r2SCAN meta-GGA gives monoclinic SrHf₈C₂N₈ (space group P2₁/m, #11) a formation energy of -1.73 eV per atom.
r2SCAN meta-GGA predicts that hexagonal Re₃N (space group P6̄m2, #187) has a formation energy of -0.10 eV per atom.
r2SCAN meta-GGA gives rhombohedral Cd₂SnSF₄ (space group R3̄m, #166) a formation energy of -1.95 eV per atom.
r2SCAN+rVV10 predicts that TbZrB4 (space group P6/mmm) has a formation energy of -0.88 eV per atom.
r2SCAN meta-GGA predicts that monoclinic Na₁₂V₄O₁₅(O₂) (space group Pm, #6) has a formation energy of -2.25 eV per atom.
r2SCAN meta-GGA predicts that Ba2Ta7O8NS (space group P4/nmm) has a formation energy of -2.35 eV per atom.
r2SCAN meta-GGA gives trigonal BaMg₂N₂ (space group P3̄m1, #164) a formation energy of -0.76 eV per atom.
r2SCAN meta-GGA gives ZnB12H12 (space group C2/c) a formation energy of -0.18 eV per atom.